Computed values

| Formula | Symmetry | System | Theory | Remark | Initial-state O 1s binding-energy shift from the perfect crystal (one atom 2.3 Å from the defect's centre, the 3rd highest in value of 3 sorts there) [eV] | Initial-state O 1s binding-energy shift from the perfect crystal (one atom 2.3 Å from the defect's centre, the 2nd highest in value of 3 sorts there) [eV] | Initial-state O 1s binding-energy shift from the perfect crystal (one atom 2.3 Å from the defect's centre, the highest in value of 3 sorts there) [eV] | Initial-state O 1s binding-energy shift from the perfect crystal (one atom 2.6 Å from the defect's centre) [eV] | Initial-state O 1s binding-energy shift from the perfect crystal (one atom 3.2 Å from the defect's centre, the 3rd highest in value of 3 sorts there) [eV] | Initial-state O 1s binding-energy shift from the perfect crystal (mean over 2 atoms 3.2 Å from the defect's centre, the 2nd highest in value of 3 sorts there) [eV] |
|---|---|---|---|---|---|---|---|---|---|---|
| monoclinic HfO<sub>2</sub> | P2<sub>1</sub>/c, #14 | In–vacancy complex (In<sub>Hf</sub>–V<sub>O</sub>), charge -3, on the O site with 3 Hf at 2.04 to 2.14 Å | DFT (r2SCAN) | such values missed their lab check | -0.85 | -0.76 | -0.63 | -0.91 | -1.10 | -0.53 |